| Formula | Space group | Case | Method | DOS within ~0.2 eV of E_F [states/eV per atom] |
|---|---|---|---|---|
| Ni2ZnAl2 | P-3m1 | - | hybrid DFT (HSE06) | 0.310 |
| Sc₄PdCu₂Ga | R3̄m | (101̄0) slab, 6.6 Å thick layer | r2SCAN+rVV10 | 0.672 |